Simulation summary

compound	system	functional	remark	reaction threshold energy from thermochemistry at 0 K [eV]
the gas-phase dissociative electron attachment e⁻ + borazine → H5B3N3⁻ (SMILES [B]1NBNBN1) + H	-	CCSD(T)//ωB97X-D3(BJ)	not checked against measurements	4.28
polar dissociation of an isolated WHCl2 molecule to WHCl⁺ and Cl⁻ by electron impact	-	PBE0-D3(BJ)//ωB97X-D3(BJ)	not checked against measurements	9.18
gas-phase dissociative electron attachment e⁻ + GeMe2(OMe) → GeMe2⁻ + OCH3	-	r²SCAN-D4//ωB97X-D3(BJ)	not checked against measurements	2.00
dissociative electron attachment to gas-phase ReO3(NH2) producing ReO3⁻ and NH2	-	r²SCAN-D4//ωB97X-D3(BJ)	not checked against measurements	0.80
dissociative electron attachment to gas-phase RhBr(CO) producing RhBr⁻ and CO	-	PBE0-D3(BJ)//ωB97X-D3(BJ)	not checked against measurements	0.45
reaction Y(NH2)2(g) + e⁻ → Y(NH2)(g) + NH2⁺(g) + 2e⁻	-	B2GP-PLYP-D3(BJ)//ωB97X-D3(BJ)	not checked against measurements	14.73
the gas-phase dissociative ionization e⁻ + ReO2(NH2) → ReO2⁺ + NH2 + 2 e⁻	-	PBE0-D3(BJ)//ωB97X-D3(BJ)	not checked against measurements; a ground state's spin is unsure	13.86
gas-phase dissociative ionization e⁻ + Ru(acac)(CO)2 → Ru(acac)(CO)⁺ + CO + 2 e⁻	acac: acetylacetonato	PBE0-D3(BJ)//ωB97X-D3(BJ)	not checked against measurements	9.57
polar dissociation of an isolated SnHBr molecule to SnH⁺ and Br⁻ by electron impact	-	r²SCAN-D4//ωB97X-D3(BJ)	not checked against measurements	7.53
polar dissociation of an isolated SbO2 molecule to SbO⁺ and O⁻ by electron impact	-	B2GP-PLYP-D3(BJ)//ωB97X-D3(BJ)	not checked against measurements	9.48
the gas-phase dissociative ionization e⁻ + CF3CH2OH → CF3CH2 + OH⁺ + 2 e⁻	parent molecule: 2,2,2-trifluoroethanol	ωB97M-V//ωB97X-D3(BJ)	-	17.01
gas-phase dissociative ionization e⁻ + GaF3(OMe2) → GaF2(OMe2) + F⁺ + 2 e⁻	-	B2GP-PLYP-D3(BJ)//ωB97X-D3(BJ)	not checked against measurements	22.98